Calculated properties

We ran HSE06+D3 on CaClI [C2/m] and found that its shortest I–neighbor distance in the first coordination shell is 3.135 angstrom and its maximum first-shell bond length around iodine is 3.148 angstrom.